Simulation summary

compound & symmetry & system & functional & remark & result \\
\hline
α-Al$_{2}$O$_{3}$ & - & lanthanum–zirconium complex (La$_{Al}$–Zr$_{Al}$), charge 0, spin 1/2, about C3 symmetry, nucleus: Zr with 6 O at 2.08 to 2.13 Å, part of the defect and with the most spin & DD-PBE0 on HSE06 geometries & hardly checked against measurements for such a metal; much of the isotropic part may be the PAW potential's error; the isotropic part is numerically unsure by about 3 MHz; the orbital term is left out, and may be large; the isotropic part lacks core polarization & a$_{iso}$(⁹¹Zr) 102 MHz \\
cubic GaAs & - & boron–copper complex (B$_{Ga}$–Cu$_{Ga}$), charge 0, atom: Cu with 4 As at 2.37 to 2.40 Å, part of the defect & DFT-r2SCAN & the ground state's spin is unsure & net Bader charge on Cu in the ground state 0.24 e \\
Ti$_{5}$Si$_{3}$ & No. 193 & vacancy-assisted magnesium migration, at a Ti lattice site with a paired Ti vacancy, rich limits bounded by the pure elements or by spontaneously forming vacancies, no competing compounds included & PBEsol on r2SCAN geometries & the same calculation in r2SCAN missed its lab check; a structure wasn't relaxed in its final electronic state; diffusion in real samples may be far faster & diffusion activation energy at the equilibrium vacancy concentration under Ti-rich conditions 5.65 eV; diffusion activation energy at the equilibrium vacancy concentration under Si-rich conditions 4.31 eV \\
clean InSb(110) & - & reaction In(CH3)3(g) → In(CH3)2* + CH3* (dissociative adsorption; In(CH3)2 goes to the Sb atom and CH3 to the In atom) at two bonded surface atoms (bare In and bare Sb), 1.80 nm² cell & rev-vdW-DF2//r2SCAN+rVV10 & not checked against measurements & binding energy before reaction (negative if bound) -0.60 eV; reaction energy ΔE, separated reactants → product -1.08 eV \\
α-In$_{2}$Se$_{3}$-type In$_{2}$O$_{3}$ monolayer & - & geometry optimized from a polar guess, CN 4 metal at the bottom and CN 6 metal at the top & r2SCAN+rVV10 & not checked against measurements; the polar form has no barrier to reversal; another form is lower than the polar one & VBM energy at K with the top-side vacuum level set to zero -8.296 eV; E$_{CBM}$(Γ) − E$_{vac}$ (top side) -7.655 eV \\
rocksalt MgO & - & magnesium-site vacancy, spin-polarized, total moment 4 μB at charge state +2 and 3 μB at charge state +1 & DD-r2SCAN & the spin is unsure; the carrier changes its orbital on the way; such barriers missed their lab check, and real ones can be far lower & classical thermal barrier for hole capture from the 1D configuration-coordinate model, starting charge state +1 0.01 eV; ΔE$_{b}$ for h⁺ capture (Marcus), initial charge state +1 0.01 eV \\
TaCl5 adsorbed on bare Ti(0001) & - & coverage 0.84 per nm², intact & rev-vdW-DF2 & the program warned about an electronic state; at best metastable, as a reacted form is lower in r2SCAN+rVV10 & closest bonding distance of adsorbate Ta to surface Ti 2.60 Å \\
hydroxylated monoclinic HfO$_{2}$($\bar{1}$11) surface (2.3 terminal OH/nm², 2.3 bridging OH/nm²) & - & surface Hf atom (bonded to 6 O, and to O of the adsorbate; 1.9 Å below the adsorbate-free surface's top heavy atom; one of 2 alike) beside the adsorbed product of the step Cr(CO)6 → Cr(CO)5* + CO, surface coverage 0.76 nm⁻² & PBEsol ΔSCF on r2SCAN+rVV10 geometries & its lab check passed, but had no case like this; its calibration, in a metal, may not carry over; the product may have lower forms; less sure, as electrons probably drifted into a level that the hole pulls down; less sure for a transition metal in a compound & Hf 4f7/2 BE (vs. E$_{vac}$ of the adsorbate-free surface, one-point calibration to experiment) 21.13 eV \\
reaction Si2Cl6* → 2 SiCl3* on Si-terminated IrSi(011) (axes b < a < c) precovered with 3.8 PF3 per nm² & - & 1.57 nm² surface supercell & rev-vdW-DF2 & this method missed its lab check on clean surfaces' barriers; only an estimate, as no saddle converged & intrinsic activation energy of the surface step, from the adsorbed reactant 2.22 eV; saddle-point energy with respect to the gaseous reactant 1.71 eV \\
glassy GeSe$_{2}$ & - & reaction Ge-Se + HCl → Ge-Cl + H-Se of one molecule with one Ge-Se bond, via the lowest-energy TS located among the bonds studied & r2SCAN+rVV10 & barely checked against measurements; a learned potential made the glass; probably about 0.2 eV too low, to judge by coupled cluster on molecules & barrier to reaction from the molecule's energetically most favourable state beside the bond 0.67 eV \\
alpha-GaN & - & arsenic–vacancy complex (As$_{N}$–V$_{N}$), M$_{tot}$ = 0 μ_B at q = +3, M$_{tot}$ = 1 μ_B at q = +2, metastable state at q = +2 & r2SCAN + one-dimensional multiphonon theory with HSE06 coupling & one charge is never the lowest (negative U); one charge would lose its carrier to a band; other routes probably dominate; such values missed their lab check badly, and real capture can be far faster & direct non-radiative multiphonon capture cross-section for electrons at room temperature, defect initially in charge state +3 4.5e-20 cm² \\
amorphous InGaZnO$_{4}$ with a low mass density of 5.53 g cm⁻³ & - & O atom (of a hydroxyl; neighbours In at 2.19 Å (which has 6 O), In at 2.20 Å (6 O), Zn at 2.27 Å (4 O); H at 0.981 Å; 0.98 Å from the defect) at interstitial H (charge +1; as a hydroxyl; nearest metals In at 2.6 Å, In at 2.6 Å, Zn at 2.8 Å, Ga at 3.0 Å and Ga at 3.0 Å), smeared by 1 eV, energy axis anchored to the peak position measured for ZnO & r2SCAN with a full core hole & such values missed their lab check; a learned potential made the glass & rising-edge energy at 0.25 Mb in the O K-edge absorption spectrum 533.58 eV; spectral centroid E$_{c}$ of the oxygen K-edge absorption in the range 528 to 548 eV 539.00 eV; O K-edge XANES peak energy (peak 1 of 3) 536.0 eV; O K-edge XAS peak position (peak 2 of 3) 539.6 eV; energy position of peak 3 of 3 in the O K-edge absorption spectrum 542.0 eV \\
amorphous In-Ga-Zn oxide (In:Ga:Zn = 5:1:6) & - & In atom (bonded to 6 O; 3.38 Å from the defect) at an O vacancy holding one H (charge +1; as H on metal; the missing O was bonded to 2 In and 2 Zn; nearest metals In at 1.8 Å, In at 2.1 Å, Zn at 2.4 Å, Zn at 2.7 Å and Zn at 2.9 Å) & HSE06 on r2SCAN geometries & such values missed their lab check, which had only other elements; a learned potential made the glass; includes a lasting rearrangement of the glass; the sign means little, as η is near 1 & ¹¹⁵In quadrupolar coupling constant C_Q -117 MHz \\
substitutional zinc on an tantalum site in a-TaN & - & mean value over the sites sampled & PBEsol on r2SCAN geometries & not checked against measurements; a learned potential made the glass; only 1 site gave a value; sites were chosen for an easy hop of the host's atom & solute–vacancy binding energy for an adjacent Ta vacancy (positive = attraction) 0.47 eV \\
zincblende AlAs & - & substitutional iron on the aluminum site, most stable configuration of each charge state & DFT-HSE06 & not checked against measurements & relaxation volume of the defect with charge 0 0.0 Å3; biaxial strain coefficient of the formation energy, (001) plane, tensile strain positive, charge state q = 0 0 meV/%; slope of defect formation energy vs. axial tensile strain, uniaxial stress in the [110] direction, q = 0 0 meV/% \\
HCOOH on CH$_{3}$/Ru(0001) at a precoverage of 5.9 CH$_{3}$/nm² & - & 1.02 nm² surface supercell & r2SCAN+rVV10//rev-vdW-DF2 & the same calculation in rev-vdW-DF2 missed its lab check on clean surfaces & adsorption energy E$_{ads}$ (negative = bound) -0.81 eV; weakening of adsorption relative to the clean surface (positive if weaker) 0.21 eV \\
zincblende Ge$_{0.5}$Si$_{0.5}$ & - & substitutional barium on the silicon site & DFT-HSE06 & not converged with the cell's size; a charge may not be stable; unreliable, as a larger cell changes the relaxation energy greatly & E$_{rel}$ (h⁺ capture at q = -1) 0.20 eV \\
single Hf adatom on monolayer MoTe$_{2}$ & - & - & HSE06//r2SCAN+rVV10 & the same calculation in r2SCAN+rVV10 missed its lab check on barriers; the adatom is metastable, as it's lower once it enters or rearranges the surface & lowest hopping diffusion barrier 0.650 eV \\
w-AlN & - & beryllium–zinc complex (Be$_{Al}$–Zn$_{Al}$), charge -1, spin 1/2, about Cs symmetry, nucleus: Be with 4 N at 1.80 to 1.84 Å, part of the defect, 1.81 Å from the atom with the most spin & DFT-HSE06 & - & p-projected spin magnetization within the atom's PAW sphere -0.005 electrons \\
4H-SiC & - & phosphorus–carbon complex (P$_{C}$–C$_{i}$), at the h site of C, total magnetic moment 0 μ_B for q = +3 and 1 μ_B for q = +2, metastable configuration for q = +2 & DFT-HSE06 & it has rearranged away from the named sites; the pair isn't bound at some charges; such energies were too low in their lab check & classical (Franck-Condon) emission energy for radiative electron capture at charge +3 0.85 eV; Franck-Condon photoionization energy for electron release from charge +2 2.25 eV; vertical PL energy, valence band hole captured by the defect at q = +2 0.89 eV; optical ionization energy (vertical) for hole detrapping from charge +3 2.29 eV \\
amorphous ternary oxide containing indium and zinc in a mole ratio of 1 to 5 & - & Zn atom (bonded to 4 O; 2.84 Å from the defect) at interstitial H (charge -1; as a hydroxyl; nearest metals Zn at 2.4 Å, Zn at 2.5 Å, Zn at 2.7 Å, Zn at 2.8 Å and Zn at 2.8 Å) & LAK on r2SCAN geometries & such values missed their lab check; a learned potential made the glass; it may ionize in a larger cell; metals trap two of the electrons, and in HSE06 such forms are almost never as stable as charge +1 & C_Q (e²qQ/h) of ⁶⁷Zn 15.7 MHz \\
GaP & F-43m & C on P's site at the P core of the 30° Shockley partial, Burgers vector 1/6⟨112⟩, line along ⟨110⟩, glide plane (111), core structure: glide set, with its core atoms paired along the line, one defect per 15.4 Å of line & DFT-r2SCAN & this method missed its lab check in Si; includes the potential of a charged line, which depends on the cell & dislocation binding energy for a Fermi level 0.29 eV above the valence band maximum, positive if attractive 0.50 eV; dislocation binding energy for a Fermi level 1 eV above the valence band maximum, positive if attractive 0.51 eV \\
Cu & No. 225 & solute element Au at the (111)-oriented free surface, vicinal (332) face without reconstruction, 11.7 Å terraces separated by close-packed B ledges (triangular microfacets), one Au solute per 7.6 Å of ledge, replacing an outermost-layer Cu atom at the foot of the ledge & DFT-PBEsol & converged only to about 0.04 eV & work-function shift Δφ with respect to the clean surface 0.07 eV \\
slab of Pca2_1 Hf$_{0.5}$Zr$_{0.5}$O$_{2}$(111) in contact on both sides with the (111) surface of short-circuited iridium electrodes & - & 6 cation planes thick, ordered alloy, fcc Ir strained to fit the film, abrupt single-domain model, polarization counted from cubic fluorite, with 1/2 F added for each outermost cation at its top interface, polarized toward the top interface & r2SCAN+rVV10 & not checked against measurements & polarization along the film normal for the mid-film structure at zero electric field, with respect to cubic fluorite 37.7 μC/cm2; electric displacement field at the center of the film 38.5 μC/cm2; strain normal to the interface at the film's mid-thickness, taking bulk with the same in-plane lattice as zero -0.4 %; average out-of-plane polar displacement of cations relative to anions in the bulk 0.17 Å \\
Ga-site vacancy near the interface of Al$_{2}$O$_{3}$ on GaAs(001) terminated by Ga & - & 0.1 Å from interface 1 toward the GaAs bulk, top cation-terminated (001) GaAs/Al$_{2}$O$_{3}$ boundary, bonds to 2 As + 3 O & DFT-HSE06 & one site in one model; a metastable level; includes a wider rearrangement of the stack; the defect moves or rebonds away from this site; not converged with the cell's size; this method missed its lab check; includes rebonding & ΔQ = (Σ m$_{i}$ ΔR_i²)^½ between charge states +1 and 0 28.6 amu^½ Å \\
AlCl3 adsorbed on Al/Rh-terminated RhAl(110) precovered with 15.8 Rh per nm² & - & 1.01 nm² cell & r2SCAN+rVV10//rev-vdW-DF2 & the same calculation in rev-vdW-DF2 missed its lab check on clean surfaces; an adsorbed state may be short-lived & adsorption energy E$_{ads}$ (negative = bound) -2.88 eV \\
the reaction CH3CH(CH2)CH3* → CH3C(CH2)CH3* + H* on Al-terminated θ-CuAl2(001) precovered with 8.2 N per nm² & - & 1.46 nm² cell & harmonic transition-state theory on optB88-vdW//rev-vdW-DF2 & the same calculation in rev-vdW-DF2 missed its lab check on clean surfaces' barriers; the surface itself rearranges; the layer rearranges into a higher form than its reference, and a lower one may exist; the layer has a lower arrangement that the search missed; the search may have missed a lower arrangement of the layer; may include a further rebuilding of the surface & decadic logarithm of the forward rate coefficient in s⁻¹ at 200 °C 4.8; decadic logarithm of the forward rate coefficient in s⁻¹ at 300 °C 6.2; decadic logarithm of the forward rate coefficient in s⁻¹ at 400 °C 7.2 \\
Al2O3 on 4H-SiC(0001) & - & O atom (bonded to 3 Al at 1.79 to 1.80 Å; 2.0 Å from the defect's centre; 3.0 Å into the amorphous Al2O3 from the interface at the Si face (0001) of 4H-SiC) at interstitial H (charge -1; 2.9 Å into the amorphous Al2O3 from the interface at the Si face (0001) of 4H-SiC) in a stack & PBEsol ΔSCF on HSE06 geometries & atoms' shifts narrowly missed their lab check; one small model of the interface; includes a wider rearrangement of the stack & ΔE$_{B}$(O 1s) relative to the same atom in the defect-free system -1.52 eV; O 1s binding-energy shift excluding final-state screening, vs. the same atom with no defect -1.74 eV; final-state component of the O 1s CLS vs. the same atom in the defect-free cell 0.22 eV \\
amorphous Ga-Zn oxide (Ga:Zn = 1:1) & - & O atom (bonded to 2 Ga and 1 Zn; 3.94 Å from the defect) at interstitial H (charge +1; as a hydroxyl; nearest metals Zn at 2.2 Å, Ga at 2.3 Å, Zn at 2.4 Å, Zn at 2.6 Å and Ga at 2.6 Å) & DFT-r2SCAN & such values missed their lab check; a learned potential made the glass & ¹⁷O C_Q 4.61 MHz; quadrupolar asymmetry 0.15 \\
aqueous conversion of [ReO3(C6H5O2)(H2O)] (octahedral, singlet, ligand bound by 1 phenolic O and 1 phenolic OH, protonated at coordinated phenolic O) to [ReO3(C6H5O2)] (trigonal bipyramidal, singlet, ligand bound by 1 phenolic O and 1 phenolic OH, protonated at coordinated phenolic O) & - & balanced by liquid water; ligand, in any protonation state: catecholate & ωB97M-V/SMD//B3LYP-D4 with 12 explicit outer waters and a learned potential's vibrations & not checked against measurements; unsure by about 10 kJ/mol; a species often fell apart among outer waters & change in standard Gibbs free energy at 25 °C 29.0 kJ mol⁻¹ \\
amorphous In-Ga-Zn oxide (In:Ga:Zn = 1:1:2) & - & O atom (bonded to 2 In and 2 Zn; 3.10 Å from the defect) at an O vacancy holding one H (charge -1; as H on metal; the missing O was bonded to 2 In and 2 Zn; nearest metals Zn at 1.9 Å, In at 2.1 Å, Zn at 2.7 Å, In at 3.0 Å and Ga at 3.2 Å) & DFT-r2SCAN & not checked against measurements; a learned potential made the glass; metals trap two of the electrons, and in HSE06 such forms are almost never as stable as charge +1; without the cell's charged background, about 0.2 eV higher per unit of positive charge; with the core hole its sign may differ & initial-state oxygen 1s core-electron binding energy minus its mean value in the film without defects 0.01 eV; O 1s binding energy shift in the initial-state approximation, relative to the same atom without the defect 0.05 eV \\
Ru-decorated Σ7(321)/[$\bar{1}$11] STGB in fcc-Ir & - & solute coverage 1.21 atoms/nm² & DFT-PBEsol & the same calculation in r2SCAN missed its lab check; the solute's site lies off the boundary plane & strongest-binding-site segregation energy, relative to the most stable site in bulk Ir (negative if bound) -0.03 eV \\